At the r²SCAN level, BaIr in P63/mmc shows an a of 5.370 Å and a cell length c of 4.845 Å.
At the GGA-PBEsol level, Ge2Si in C2 shows an average volume per atom of 19.5 Å³/atom.